Relaxed structures from a DFT study of Ir on Al's site in GaAl3P4 (P-43m)

They can include metastable forms and reference structures, such as a clean host or a free molecule. Learned potentials proposed many of the starting structures, and made any amorphous part.

A periodic cell (Al17Ga6IrP24), relaxed in r2SCAN:
48
Lattice="-5.4726 -5.4726 5.4726 -5.4726 5.4726 5.4726 -5.4726 0 -10.9453" pbc="T T T"
P -6.86 -1.33 -9.542
P -6.947 1.481 -6.856
P -9.586 -1.377 -6.813
Al -8.125 -2.713 -5.511
Ga -5.458 0.084 -5.549
Ga -10.961 -5.391 -5.4
Ga -10.97 -0.078 -5.388
Al -8.293 2.76 -5.433
P -6.784 -1.332 -4.153
P -9.462 -4.006 -4.089
P -9.606 1.35 -4.076
P -12.324 -1.477 -3.953
Al -8.186 -0.021 -2.779
Ir -10.947 -2.871 -2.75
Al -13.713 -0.014 -2.692
Al -2.737 0.016 -2.735
Al -10.947 2.752 -2.735
P -9.582 -1.491 -1.521
P -4.095 -1.369 -1.376
P -12.287 1.351 -1.394
P -6.852 1.363 -1.392
P -9.56 4.141 -1.402
Ga -10.922 -0.081 -0.089
Al -8.186 -2.757 -0.046
Ga -5.489 -0.006 -0.011
Al -8.212 2.749 -0.024
P -9.559 -4.082 1.347
P -12.302 -1.379 1.342
P -9.565 1.334 1.316
P -6.859 -1.375 1.355
P -4.16 1.369 1.387
P -6.852 4.104 1.377
Al -10.936 -2.739 2.727
Al -5.485 -2.734 2.746
Al -13.621 0.017 2.723
Al -8.212 -0.001 2.737
Al -10.91 2.737 2.691
Al -2.792 0.023 2.754
Al -5.511 2.736 2.782
P -6.861 -4.078 4.129
P -9.564 -1.376 4.118
P -12.261 1.372 4.087
P -6.858 1.334 4.158
P -4.165 4.137 4.154
Al -8.237 -2.755 5.52
Ga -10.933 -0.005 5.483
Al -8.21 2.751 5.499
P -9.574 1.367 6.865

A periodic cell (Al17Ga6IrP24, atomic moments summing to 1.2 μB), relaxed in r2SCAN:
48
Lattice="-5.4726 -5.4726 5.4726 -5.4726 5.4726 5.4726 -5.4726 0 -10.9453" pbc="T T T"
P -6.831 -1.343 -9.571
P -9.545 -1.353 -6.856
P -6.848 1.467 -6.839
Ga -10.947 -5.426 -5.469
Al -8.171 -2.726 -5.509
Ga -10.947 -0.046 -5.467
Ga -5.472 0.048 -5.481
Al -8.25 2.748 -5.435
P -9.575 -4.009 -4.106
P -6.828 -1.363 -4.121
P -9.597 1.338 -4.089
Ir -10.947 -2.737 -2.736
Al -13.67 -0.041 -2.73
Al -8.225 -0.043 -2.744
Al -2.738 -0.006 -2.736
Al -10.947 2.738 -2.736
Al -5.504 2.733 -2.736
P -6.825 -4.095 -1.357
P -9.583 -1.464 -1.364
P -4.097 -1.378 -1.366
P -12.298 1.34 -1.383
P -6.868 1.348 -1.373
P -9.588 4.129 -1.376
Al -8.183 -2.755 0.035
Ga -10.945 -0.042 -0.006
Ga -5.479 -0.009 -0.004
Al -8.222 2.742 -0.014
P -9.578 -4.095 1.388
P -12.346 -1.353 1.385
P -6.829 -1.37 1.384
P -9.573 1.358 1.356
P -4.123 1.377 1.358
P -6.85 4.096 1.366
Al -5.446 -2.737 2.735
Al -13.696 0.049 2.749
Al -8.211 -0.003 2.736
Al -2.722 0.05 2.723
Al -10.937 2.736 2.728
Al -5.484 2.735 2.747
P -6.843 -4.094 4.085
P -9.592 -1.373 4.087
P -6.847 1.354 4.119
P -4.12 4.107 4.121
Al -8.237 -2.756 5.438
Ga -10.94 -0.01 5.474
Al -8.199 2.741 5.488
P -6.843 -1.464 6.841
P -9.555 1.35 6.846

A periodic cell (Al17Ga6IrP24, charge +2), relaxed in r2SCAN with forces of up to 0.11 eV/Å left:
48
Lattice="-5.4726 -5.4726 5.4726 -5.4726 5.4726 5.4726 -5.4726 0 -10.9453" pbc="T T T"
P -6.798 1.412 -6.882
P -9.587 4.116 -6.826
Al -8.203 -2.679 -5.489
Ga -10.897 0.025 -5.505
Ga -5.407 -0.007 -5.458
Al -8.217 2.791 -5.455
P -9.633 -4.052 -4.054
P -12.259 -1.409 -4.061
P -6.834 -1.357 -4.117
P -9.569 1.376 -4.116
Al -8.191 0.02 -2.786
Ir -10.952 -2.727 -2.731
Al -13.699 0.018 -2.686
Al -2.736 -0.012 -2.738
Al -10.948 2.743 -2.737
Al -5.481 2.729 -2.711
P -9.633 -1.41 -1.411
P -4.101 -1.375 -1.374
P -6.859 1.348 -1.364
P -12.326 1.381 -1.354
P -9.574 4.089 -1.365
Al -8.192 -2.789 0.011
Ga -10.996 0.024 0.028
Ga -5.477 -0.019 -0.011
Ga -0.068 -0.003 -0.017
Al -8.2 2.725 0.009
P -9.578 -4.093 1.384
P -12.325 -1.353 1.39
P -6.854 -1.375 1.351
P -9.565 1.348 1.361
P -4.127 1.37 1.368
P -6.843 4.098 1.372
Al -5.467 -2.744 2.708
Al -8.21 -0.024 2.736
Al -2.743 0.001 2.676
Al -10.931 2.732 2.726
Al -5.489 2.733 2.747
Al -13.679 0.002 2.798
P -6.843 -4.091 4.088
P -9.567 -1.376 4.118
P -4.099 -1.355 4.085
P -6.854 1.348 4.11
P -12.293 1.37 4.105
Al -8.228 -2.786 5.461
Ga -10.941 -0.018 5.48
Al -8.219 2.725 5.463
P -9.56 1.347 6.836
P -6.847 4.092 6.837

A periodic cell (Al17Ga6IrP24, charge -2), relaxed in r2SCAN:
48
Lattice="-5.4726 -5.4726 5.4726 -5.4726 5.4726 5.4726 -5.4726 0 -10.9453" pbc="T T T"
P -6.82 -1.312 -9.564
Al -8.168 0.103 -8.185
P -9.508 -1.358 -6.859
P -6.859 1.529 -6.825
Ga -10.888 -5.381 -5.453
Al -8.144 -2.779 -5.521
Ga -5.533 0.09 -5.495
Al -8.275 2.693 -5.427
P -9.559 -3.942 -4.12
P -6.827 -1.38 -4.119
P -9.622 1.3 -4.067
P -4.11 1.375 -4.076
Al -13.629 -0.108 -2.764
Al -5.533 2.741 -2.757
Ir -10.948 -2.734 -2.738
Al -8.265 -0.111 -2.711
Al -2.74 -0.001 -2.735
Al -10.947 2.729 -2.736
P -4.1 -1.369 -1.353
P -12.269 1.3 -1.406
P -6.888 1.349 -1.384
P -9.6 4.159 -1.382
P -6.829 -4.082 -1.344
P -9.56 -1.54 -1.34
Ga -10.912 -0.116 -0.031
Ga -5.491 0.012 0.006
Al -8.239 2.759 -0.03
Al -8.175 -2.725 0.066
P -9.579 1.367 1.349
P -4.118 1.392 1.347
P -12.384 -1.356 1.383
P -6.804 -1.36 1.422
P -6.85 4.104 1.357
Al -8.211 0.025 2.738
Al -13.724 0.103 2.714
Al -10.939 2.738 2.731
Al -5.483 2.739 2.744
Al -5.419 -2.732 2.756
P -6.841 -4.097 4.077
P -9.619 -1.362 4.053
P -6.841 1.365 4.125
P -4.12 4.094 4.118
Al -8.245 -2.724 5.408
Ga -5.504 -0.116 5.501
Ga -10.932 0.01 5.467
Al -8.181 2.759 5.503
P -6.86 -1.535 6.811
P -9.536 1.35 6.855

A periodic cell (Al17Ga6IrP24, charge -2, atomic moments summing to 1.2 μB), relaxed in r2SCAN:
48
Lattice="-5.4726 -5.4726 5.4726 -5.4726 5.4726 5.4726 -5.4726 0 -10.9453" pbc="T T T"
P -6.843 -1.342 -9.561
Al -8.206 0.028 -8.161
P -9.581 -1.375 -6.832
P -6.888 1.42 -6.818
Al -8.187 -2.758 -5.488
Ga -5.52 0.035 -5.501
Al -8.232 2.713 -5.457
Ga -10.9 -5.44 -5.448
Ga -10.985 -0.052 -5.422
P -9.527 -4.059 -4.132
P -6.846 -1.37 -4.1
P -9.599 1.357 -4.085
P -12.262 -1.443 -4.024
Al -13.645 -0.035 -2.756
Ir -10.945 -2.871 -2.742
Al -5.479 -2.734 -2.746
Al -8.249 -0.036 -2.717
Al -2.738 0.019 -2.735
Al -10.947 2.731 -2.737
P -9.632 -1.446 -1.451
P -6.84 -4.1 -1.371
P -4.107 -1.363 -1.37
P -12.293 1.357 -1.387
P -6.853 1.375 -1.379
P -9.578 4.13 -1.384
Ga -10.905 -0.053 -0.052
Al -8.243 -2.706 -0.043
Ga -5.482 0.014 0.004
Al -8.221 2.757 -0.013
P -9.573 -4.097 1.359
P -12.311 -1.375 1.36
P -6.853 -1.368 1.369
P -9.574 1.377 1.363
P -4.108 1.372 1.374
P -6.842 4.112 1.371
Al -10.946 -2.732 2.724
Al -5.476 -2.73 2.749
Al -13.686 0.027 2.691
Al -8.211 0.019 2.738
Al -5.471 2.738 2.747
P -6.848 -4.095 4.115
P -9.57 -1.37 4.105
P -6.847 1.377 4.112
P -4.102 4.099 4.099
Al -8.179 -2.706 5.517
Ga -10.94 0.014 5.468
Al -8.201 2.756 5.488
P -9.57 1.375 6.853

A periodic cell (Al17Ga6IrP24, charge -4), relaxed in r2SCAN:
48
Lattice="-5.4726 -5.4726 5.4726 -5.4726 5.4726 5.4726 -5.4726 0 -10.9453" pbc="T T T"
P -6.824 -1.351 -9.584
Al -8.149 0.033 -8.149
P -6.774 1.417 -6.894
P -9.563 -1.376 -6.842
Ga -5.574 0.011 -5.5
Al -8.148 2.672 -5.53
Al -8.252 -2.799 -5.436
P -9.622 -4.066 -4.082
P -12.238 -1.415 -4.077
P -6.884 -1.4 -4.067
P -9.569 1.372 -4.114
Al -13.597 -0.036 -2.803
Ir -10.93 -2.744 -2.748
Al -5.494 -2.721 -2.725
Al -8.278 -0.034 -2.692
Al -2.733 0.035 -2.746
Al -10.937 2.716 -2.744
P -6.861 -4.091 -1.376
P -14.992 -1.401 -1.424
P -9.629 -1.41 -1.413
P -4.108 -1.34 -1.369
P -12.304 1.369 -1.379
P -6.837 1.404 -1.384
P -9.578 4.125 -1.38
Ga -10.884 -0.028 -0.05
Al -8.267 -2.677 -0.05
Ga -16.306 0.005 0.002
Ga -5.472 0.046 0.007
Al -8.215 2.771 -0.015
P -12.309 -1.373 1.346
P -9.581 -4.101 1.35
P -6.842 -1.348 1.378
P -9.574 1.422 1.387
P -4.065 1.38 1.36
P -6.827 4.132 1.357
Al -10.937 -2.709 2.706
Al -5.468 -2.712 2.75
Al -13.722 0.034 2.658
Al -8.2 0.057 2.731
Al -5.437 2.75 2.708
P -6.826 -4.103 4.101
P -9.561 -1.349 4.082
P -6.822 1.422 4.073
Ga -10.936 0.04 5.448
Al -8.132 -2.676 5.502
Ga -5.512 -0.035 5.503
Al -8.189 2.769 5.47
P -9.568 1.4 6.837

A periodic cell (Al17Ga6IrP24, charge -3, atomic moments summing to 0.6 μB), relaxed in r2SCAN:
48
Lattice="-5.4726 -5.4726 5.4726 -5.4726 5.4726 5.4726 -5.4726 0 -10.9453" pbc="T T T"
P -6.824 -1.344 -9.573
Al -8.164 0.053 -8.167
P -6.82 1.442 -6.854
P -9.539 -1.379 -6.847
Al -8.204 -2.803 -5.473
Ga -5.55 0.036 -5.492
Al -8.209 2.669 -5.482
P -9.591 -4.027 -4.097
P -12.286 -1.471 -4.109
P -6.857 -1.401 -4.093
P -9.595 1.328 -4.093
P -4.108 1.365 -4.1
Al -13.615 -0.08 -2.784
Al -5.499 2.742 -2.763
Ir -10.949 -2.754 -2.743
Al -5.484 -2.739 -2.732
Al -8.269 -0.079 -2.701
Al -2.737 0.01 -2.74
Al -10.945 2.709 -2.741
P -6.848 -4.097 -1.36
P -9.596 -1.475 -1.382
P -4.107 -1.363 -1.362
P -12.291 1.326 -1.39
P -6.862 1.369 -1.382
P -9.592 4.127 -1.38
Al -8.226 -2.705 0.003
Ga -10.899 -0.081 -0.041
Ga -16.337 0.038 0.012
Ga -5.484 0.017 0.01
Al -8.228 2.756 -0.021
P -12.346 -1.377 1.363
P -6.828 -1.366 1.4
P -9.579 1.385 1.368
P -4.094 1.378 1.355
P -6.839 4.111 1.357
Al -8.208 0.031 2.735
Al -13.723 0.053 2.687
Al -5.461 2.738 2.728
Al -5.446 -2.731 2.754
P -6.835 -4.108 4.091
P -9.59 -1.368 4.068
P -6.836 1.388 4.097
P -4.084 4.075 4.085
Al -8.188 -2.705 5.46
Ga -5.509 -0.079 5.498
Ga -10.933 0.015 5.456
Al -8.188 2.756 5.486
P -9.554 1.367 6.847

A periodic cell (Al17Ga6IrP24, charge -1, atomic moments summing to 0.6 μB), relaxed in r2SCAN:
48
Lattice="-5.4726 -5.4726 5.4726 -5.4726 5.4726 5.4726 -5.4726 0 -10.9453" pbc="T T T"
P -6.83 -1.308 -9.55
Al -8.206 0.08 -8.184
P -9.543 -1.356 -6.846
P -6.916 1.505 -6.786
P -9.598 4.113 -6.816
Al -8.123 -2.735 -5.54
Ga -5.499 0.083 -5.493
Ga -10.917 -5.393 -5.45
Ga -10.969 -0.087 -5.425
Al -8.29 2.738 -5.398
P -9.496 -3.976 -4.157
P -6.819 -1.356 -4.124
P -9.618 1.33 -4.062
P -12.282 -1.511 -4.043
Ir -10.941 -2.877 -2.736
Al -13.645 -0.068 -2.735
Al -8.244 -0.069 -2.729
Al -2.734 0.01 -2.731
Al -10.943 2.748 -2.733
Al -5.498 2.741 -2.737
P -6.816 -4.084 -1.353
P -9.608 -1.513 -1.419
P -4.094 -1.368 -1.362
P -12.267 1.33 -1.403
P -6.876 1.356 -1.381
P -9.583 4.164 -1.387
Al -8.198 -2.729 0.011
Ga -10.915 -0.085 -0.04
Ga -5.486 0.007 -0.002
Al -8.228 2.762 -0.023
P -9.57 1.36 1.345
P -9.57 -4.085 1.385
P -12.341 -1.356 1.383
P -6.833 -1.363 1.385
P -4.13 1.387 1.362
P -6.848 4.106 1.37
Al -5.445 -2.729 2.744
Al -8.209 0.014 2.743
Al -13.679 0.078 2.719
Al -10.931 2.741 2.72
Al -5.487 2.739 2.761
P -6.844 -4.082 4.097
P -9.584 -1.366 4.098
P -6.845 1.358 4.14
Al -8.218 -2.729 5.473
Ga -10.929 0.008 5.481
Al -8.187 2.762 5.506
P -9.54 1.357 6.863

A periodic cell (Al17Ga6IrP24, charge -1, atomic moments summing to 1.8 μB), relaxed in r2SCAN:
48
Lattice="-5.4726 -5.4726 5.4726 -5.4726 5.4726 5.4726 -5.4726 0 -10.9453" pbc="T T T"
Al -8.192 0.008 -8.196
P -6.821 1.384 -6.858
Al -8.23 -2.751 -5.461
Ga -5.501 0.001 -5.48
Al -8.191 2.721 -5.484
P -9.602 -4.087 -4.085
P -12.284 -1.389 -4.086
P -6.86 -1.376 -4.093
P -9.576 1.369 -4.105
P -4.109 1.366 -4.106
Ir -10.949 -2.742 -2.735
Al -5.486 -2.736 -2.734
Al -13.658 -0.01 -2.749
Al -8.234 -0.01 -2.724
Al -2.739 0.008 -2.737
Al -10.948 2.728 -2.736
Al -5.476 2.738 -2.741
P -6.849 -4.105 -1.366
P -15.033 -1.376 -1.379
P -9.608 -1.391 -1.387
P -4.105 -1.37 -1.371
P -12.318 1.369 -1.365
P -6.846 1.371 -1.368
P -9.581 4.102 -1.368
Al -8.232 -2.726 -0.013
Ga -16.392 0.001 0.005
Ga -10.936 -0.012 -0.012
Ga -5.473 0.001 0.002
Al -8.214 2.74 -0.001
P -12.318 -1.367 1.371
P -6.848 -1.37 1.371
P -9.579 1.376 1.376
P -4.098 1.368 1.367
P -6.843 4.104 1.372
Al -5.473 -2.735 2.74
Al -13.702 0.009 2.725
Al -8.21 0.007 2.736
Al -5.462 2.738 2.735
P -6.84 -4.106 4.105
P -9.573 -1.371 4.101
P -4.103 -1.369 4.102
P -6.841 1.377 4.097
Al -8.187 -2.725 5.485
Ga -10.946 0 5.469
Ga -5.482 -0.012 5.482
Al -8.206 2.739 5.474
P -9.576 1.371 6.84
P -6.84 4.103 6.84

A periodic cell (Al17Ga6IrP24, charge +1, atomic moments summing to 0.6 μB), relaxed in r2SCAN with forces of up to 0.11 eV/Å left:
48
Lattice="-5.4726 -5.4726 5.4726 -5.4726 5.4726 5.4726 -5.4726 0 -10.9453" pbc="T T T"
P -6.854 -1.352 -9.556
P -6.876 1.451 -6.856
P -9.577 -1.364 -6.834
P -9.609 4.128 -6.807
Al -8.159 -2.694 -5.498
Ga -5.428 0.037 -5.502
Ga -10.929 -0.02 -5.444
Al -8.254 2.778 -5.438
P -9.536 -4.03 -4.078
P -6.805 -1.342 -4.132
P -9.586 1.368 -4.09
P -12.292 -1.428 -4.005
Al -8.185 0.003 -2.779
Ir -10.944 -2.79 -2.737
Al -13.707 0.009 -2.686
Al -2.733 0.004 -2.733
Al -5.468 2.733 -2.723
Al -10.946 2.751 -2.732
P -9.604 -1.436 -1.455
P -4.095 -1.369 -1.371
P -12.303 1.369 -1.372
P -6.851 1.357 -1.374
P -9.56 4.117 -1.383
Al -8.187 -2.771 -0.015
Ga -10.958 -0.02 -0.02
Ga -5.479 -0.011 -0.006
Ga -0.041 0.037 0.03
Al -8.201 2.74 -0.005
P -9.559 1.345 1.344
P -9.566 -4.087 1.369
P -12.31 -1.364 1.373
P -6.857 -1.373 1.355
P -4.139 1.372 1.38
P -6.845 4.102 1.379
Al -5.477 -2.735 2.731
Al -8.207 -0.01 2.74
Al -2.765 0.016 2.722
Al -10.916 2.738 2.712
Al -13.643 0.015 2.763
Al -5.497 2.736 2.768
P -6.851 -4.082 4.113
P -9.561 -1.373 4.122
P -6.854 1.345 4.138
P -12.27 1.374 4.102
Al -8.228 -2.766 5.496
Ga -10.934 -0.011 5.487
Al -8.212 2.741 5.486
P -9.567 1.363 6.854

A periodic cell (Al35Ga12IrP48), relaxed in r2SCAN:
96
Lattice="5.4726 10.9453 5.4726 5.4726 5.4726 -10.9453 -5.4726 10.9453 -5.4726" pbc="T T T"
P 1.322 17.885 -14.895
Al 0 13.7 -13.677
Al 2.745 21.837 -13.67
Al 2.751 16.444 -13.649
P 1.372 15.063 -12.31
P 4.094 23.246 -12.308
Ga 0.004 16.49 -10.994
Ga 5.468 5.549 -10.883
Ga 5.453 10.912 -10.935
Al 2.733 13.683 -10.947
Al 2.819 19.122 -10.892
P 3.987 9.508 -9.629
P 1.35 12.327 -9.576
P 6.843 12.267 -9.563
P 4.116 15.03 -9.572
P -1.371 15.089 -9.606
P 1.39 17.78 -9.567
P 4.131 20.534 -9.553
P 6.841 23.278 -9.574
Ir 5.446 8.378 -8.253
Al 2.744 5.521 -8.239
Al 2.704 10.932 -8.223
Al -2.754 10.954 -8.201
Al -0.025 13.706 -8.214
Al 5.48 13.651 -8.208
Al 2.739 16.392 -8.206
Al 0.01 19.141 -8.21
Al 5.469 19.143 -8.215
Al 2.74 21.886 -8.203
P 4.188 6.958 -6.97
P 4.112 12.268 -6.859
P 6.798 20.542 -6.88
P 6.911 9.416 -6.828
P 1.343 9.581 -6.85
P -1.402 12.332 -6.825
P 1.376 15.028 -6.835
P 6.84 15.036 -6.846
P 4.095 17.78 -6.848
P 9.562 17.799 -6.84
P 1.368 20.518 -6.841
P 4.093 23.279 -6.846
Al 2.733 2.757 -5.479
Al -2.742 8.227 -5.467
Al 2.753 8.232 -5.516
Ga 5.501 10.873 -5.513
Ga -0.01 10.955 -5.472
Al 2.751 13.644 -5.482
Al 8.213 13.681 -5.47
Ga 0.018 16.416 -5.467
Ga 5.458 16.401 -5.482
Al 8.121 19.147 -5.535
Al 2.736 19.152 -5.472
Ga 5.457 21.901 -5.477
Al -2.754 13.705 -5.431
P 1.389 6.848 -4.132
P -1.374 9.592 -4.099
P 4.115 9.561 -4.11
P 1.382 12.298 -4.1
P 6.85 12.286 -4.128
P -1.338 15.042 -4.097
P 4.098 15.033 -4.111
P 9.573 15.065 -4.102
P 1.374 17.796 -4.088
P 6.807 17.791 -4.123
P 4.088 20.535 -4.103
Al 5.487 13.672 -2.756
Al -0.005 2.737 -2.733
Al 2.736 5.476 -2.741
Al 0.01 8.209 -2.745
Al 2.755 10.929 -2.736
Al 0.025 13.67 -2.726
Al 2.741 16.41 -2.736
Al -0.001 19.161 -2.713
Al 5.452 19.157 -2.745
P 1.367 4.104 -1.368
P -1.369 6.832 -1.37
P 4.112 6.83 -1.368
P 1.393 9.551 -1.365
P 4.114 12.317 -1.374
P 1.38 15.048 -1.361
P 6.854 15.073 -1.391
P 4.091 17.797 -1.369
P -1.32 12.299 -1.347
P 1.351 20.56 -1.333
Al 2.741 8.172 0.015
Ga 0.033 10.915 0.013
Ga 5.475 10.942 0.002
Al 2.746 13.675 0.005
Ga 0.01 16.42 0.006
Ga 5.472 16.423 -0.01
P 4.107 9.563 1.369
P 1.385 12.304 1.379
P 6.84 12.328 1.365
P 4.109 15.054 1.366
Al 2.748 10.929 2.743
Al 2.73 16.419 2.726

A periodic cell (Al35Ga12IrP48, charge +2), relaxed in r2SCAN:
96
Lattice="5.4726 10.9453 5.4726 5.4726 5.4726 -10.9453 -5.4726 10.9453 -5.4726" pbc="T T T"
P 1.314 17.839 -15.013
Al 2.743 16.418 -13.634
P 4.11 12.307 -12.304
P 1.372 15.036 -12.309
P 4.085 23.248 -12.312
Al -2.727 13.682 -10.957
Ga 0 10.945 -10.937
Al 2.753 13.683 -10.928
Ga 0.051 16.413 -10.925
Al 2.747 19.123 -10.934
P 1.385 12.302 -9.568
P -1.369 15.062 -9.588
P 4.107 15.066 -9.574
P 1.372 17.798 -9.56
P 4.096 20.527 -9.585
P 6.839 23.254 -9.569
P 4.185 9.527 -9.509
Ir 5.479 8.195 -8.198
Al 2.731 10.961 -8.153
Al 0.008 13.696 -8.201
Al 5.475 13.71 -8.206
Al 2.749 16.424 -8.195
Al 0.007 19.167 -8.192
Al 5.477 19.161 -8.204
Al 2.734 21.883 -8.207
Al 5.473 24.617 -8.208
P 4.149 6.888 -6.88
P 6.774 9.541 -6.894
P 1.349 9.588 -6.837
P -1.387 12.325 -6.835
P 4.103 12.344 -6.84
P 1.368 15.063 -6.838
P 6.841 15.069 -6.841
P 4.104 17.805 -6.84
P 1.369 20.531 -6.832
P 6.857 20.534 -6.826
P 4.108 23.255 -6.847
Ga -0.003 5.487 -5.483
Al -2.748 8.211 -5.46
Al 2.725 8.268 -5.46
Ga -0.008 10.972 -5.458
Ga 5.419 10.974 -5.453
Al -2.724 13.742 -5.485
Al 2.73 13.706 -5.46
Al 8.194 13.682 -5.489
Ga 0.011 16.446 -5.475
Ga 5.46 16.424 -5.477
Ga 10.892 16.408 -5.496
Al 8.203 19.124 -5.477
Al 2.736 19.164 -5.466
P 1.377 6.853 -4.12
P -1.385 9.596 -4.104
P 4.104 9.587 -4.086
P 1.372 12.329 -4.1
P 6.849 12.308 -4.113
P 9.575 15.039 -4.107
P -1.352 15.059 -4.106
P 4.103 15.065 -4.098
P 1.37 17.806 -4.093
P 6.831 17.801 -4.102
P 4.096 20.536 -4.097
Al 8.195 16.412 -2.785
Al -2.727 5.469 -2.736
Al 2.752 5.499 -2.747
Al 0.007 8.23 -2.733
Al 2.736 10.971 -2.723
Al 0.013 13.694 -2.73
Al 5.475 13.693 -2.748
Al 2.734 16.432 -2.731
Al -0.018 19.159 -2.736
Al 5.456 19.165 -2.736
Al 2.724 21.903 -2.74
P 1.372 4.115 -1.39
P 4.103 6.858 -1.369
P 1.37 9.592 -1.37
P -1.36 12.326 -1.37
P 4.112 12.338 -1.369
P 1.375 15.059 -1.369
P 6.857 15.065 -1.371
P 4.096 17.806 -1.366
P 1.365 20.533 -1.357
Ga 0.064 5.502 -0.015
Al 2.746 8.234 -0.007
Ga 0.01 10.954 0.01
Ga 5.473 10.959 -0.003
Al 2.739 13.692 0
Ga 0 16.415 -0.003
P 1.374 6.871 1.372
P 4.108 9.59 1.367
P 1.371 12.33 1.371
P 6.845 12.331 1.362
P 4.111 15.062 1.359
Al 2.744 5.487 2.688
Al 2.729 10.95 2.723
Al 5.472 13.691 2.717
P 4.1 12.33 4.088

A periodic cell (Al35Ga12IrP48, charge -2, atomic moments summing to 1.2 μB), relaxed in r2SCAN:
96
Lattice="5.4726 10.9453 5.4726 5.4726 5.4726 -10.9453 -5.4726 10.9453 -5.4726" pbc="T T T"
Ga 0.056 16.456 -16.359
P 1.371 17.802 -14.953
Al 0.003 13.691 -13.677
Al 2.703 21.832 -13.646
P 1.367 15.057 -12.311
P 4.095 23.251 -12.32
Ga 0.005 10.944 -10.951
Al 2.724 13.676 -10.957
Ga -0.053 16.459 -10.996
Al 2.72 19.159 -10.971
Al 2.739 8.225 -10.93
Ga 5.425 10.91 -10.914
Ga 5.466 21.888 -10.941
P 4.042 9.581 -9.581
P 1.347 12.332 -9.574
P 6.84 12.284 -9.569
P 4.106 15.034 -9.578
P -1.384 15.051 -9.574
P 1.368 17.774 -9.591
P 4.104 20.508 -9.579
Ir 5.446 8.272 -8.302
Al 2.776 5.508 -8.182
Al 0.009 8.201 -8.209
Al 2.726 10.933 -8.24
Al -0.027 13.681 -8.213
Al 5.472 13.653 -8.21
Al 2.725 16.406 -8.223
Al 8.226 16.413 -8.185
Al -0.003 19.138 -8.231
Al 5.468 19.154 -8.217
Al 2.741 21.884 -8.217
Al 8.203 21.883 -8.204
P 4.174 6.915 -6.927
P 6.818 9.474 -6.884
P 4.104 12.286 -6.85
P 4.099 17.775 -6.852
P 1.365 20.509 -6.85
P 6.827 20.51 -6.855
P 1.376 9.568 -6.846
P -1.378 12.309 -6.836
P 1.369 15.034 -6.843
P 6.842 15.034 -6.841
P 9.583 17.782 -6.816
P 4.097 23.26 -6.843
Al 2.731 2.735 -5.464
Ga 0.011 5.46 -5.465
Al -2.726 8.203 -5.475
Al 2.776 8.17 -5.523
Ga 0 10.926 -5.484
Ga 5.524 10.885 -5.526
Al 2.747 13.654 -5.485
Al 8.224 13.681 -5.458
Ga -0.006 16.4 -5.469
Ga 5.481 16.415 -5.47
Al 2.736 19.143 -5.478
Al -2.769 13.637 -5.423
P 1.389 6.829 -4.104
P -1.35 9.555 -4.107
P 4.108 9.565 -4.127
P 1.373 12.301 -4.107
P 6.845 12.305 -4.109
P -1.372 15.037 -4.1
P 4.105 15.035 -4.11
P 9.583 15.059 -4.101
P 1.372 17.774 -4.104
P 6.844 17.781 -4.102
P 4.105 20.513 -4.11
Al -2.734 10.937 -2.753
Al 2.747 10.92 -2.751
Al 0.002 2.727 -2.709
Al 2.721 5.444 -2.721
Al 0.01 8.186 -2.747
Al -0.003 13.665 -2.738
Al 5.486 13.67 -2.739
Al 2.741 16.4 -2.735
Al 0.006 19.143 -2.727
Al 2.74 21.874 -2.729
P -1.372 6.842 -1.381
P 4.101 6.832 -1.371
P 1.379 9.559 -1.369
P -1.363 12.301 -1.369
P 4.103 12.303 -1.375
P 1.368 15.038 -1.366
P 6.847 15.047 -1.376
P 4.107 17.773 -1.371
P 1.371 20.511 -1.367
P 1.364 4.091 -1.338
Al 2.729 8.181 0.013
Ga 0.003 10.934 -0.003
Ga 5.475 10.934 0.004
Al 2.74 13.67 0.005
P 4.102 9.565 1.373
P 1.378 12.3 1.378
P 6.84 12.306 1.379
P 4.106 15.038 1.376
P 1.371 17.787 1.368
